r2SCAN+rVV10 with HSE06 band edges predicts that the hexagonal CuScO2 (10-10)/chalcopyrite-type CuPN2 (110) heterojunction has a valence band offset (film relative to the substrate) of -0.16 eV and a conduction band offset (film relative to the substrate) of 0.20 eV.
r2SCAN+rVV10 with HSE06 band edges gives Pnma GeS(100) on P63/mmc GaSe(0001) a valence band offset (film relative to the substrate) of 0.36 eV and a conduction band offset (film relative to the substrate) of 0.25 eV.
r2SCAN+rVV10 with HSE06 band edges predicts that the trigonal BaMg2Sb2 (0001)/orthorhombic OsAs2 (010) heterojunction has a valence band offset (film relative to the substrate) of 0.69 eV and a conduction band offset (film relative to the substrate) of 0.60 eV.
r2SCAN+rVV10 with HSE06 band edges gives the orthorhombic Sc2S3 (001)/cubic InAs (110) heterojunction a valence band offset (film relative to the substrate) of -1.16 eV and a conduction band offset (film relative to the substrate) of 0.48 eV.
r2SCAN+rVV10 predicts that the tetragonal InGaSb2 (100) [zincblende (110)]/chalcopyrite AgInTe2 (110) heterojunction (remark: not checked against measurements) has a valence band offset (film relative to the substrate) of 0.39 eV and a conduction band offset (film relative to the substrate) of -0.14 eV.
r2SCAN+rVV10 with HSE06 band edges gives Pca21 Bi2MoO6(100) on Fd-3m MgAl2O4(110) a valence band offset (film relative to the substrate) of 0.60 eV and a conduction band offset (film relative to the substrate) of -3.63 eV.
r2SCAN+rVV10 with HSE06 band edges predicts that the rutile CoF2 (110)/orthorhombic Ca3SiO (001) heterojunction has a valence band offset (film relative to the substrate) of -3.14 eV and a conduction band offset (film relative to the substrate) of 1.27 eV.
r2SCAN+rVV10 with HSE06 band edges predicts that the orthorhombic AlInN2 (010) [wurtzite (10-10)]/c-BN (100) heterojunction has a valence band offset (film relative to the substrate) of -0.92 eV and a conduction band offset (film relative to the substrate) of -4.20 eV.
r2SCAN+rVV10 gives the cubic Ge (110)/tetragonal AlGaAs2 (112) [zincblende (110)] heterojunction, coincidence cell 2 (remark: not checked against measurements) a valence band offset (film relative to the substrate) of 0.84 eV and a conduction band offset (film relative to the substrate) of -0.17 eV.
r2SCAN+rVV10 with HSE06 band edges predicts that the orthorhombic Li2PdO2 (011)/layered LiNbO2 (0001) heterojunction has a valence band offset (film relative to the substrate) of -2.35 eV and a conduction band offset (film relative to the substrate) of -1.47 eV.
r2SCAN+rVV10 with HSE06 band edges predicts that the rhombohedral BaTiO3 (11-20)/cubic Mg3NF3 (100) heterojunction has a valence band offset (film relative to the substrate) of -1.54 eV and a conduction band offset (film relative to the substrate) of -3.36 eV.
r2SCAN+rVV10 with HSE06 band edges gives the cubic CaSe (100)/tetragonal CuInSe2 (110) heterojunction a valence band offset (film relative to the substrate) of -0.38 eV and a conduction band offset (film relative to the substrate) of 1.72 eV.